[DFT (LDA)] AlBSb₂ in P4̄m2, #115 (remark: doubtful: it includes the strain energy of another functional's geometry): energy of mixing from BSb and AlSb in the F-43m structure = 180.2 meV/atom
[MACE-MPA-0 (machine-learned potential)] AlB₃Sb₄ in P4̄3m, #215: energy of mixing from BSb and AlSb in the F-43m structure = 114.2 meV/atom
[DFT-PBE] Al₃BSb₄ in P4̄3m, #215: energy of mixing from BSb and AlSb in the F-43m structure = 112.2 meV/atom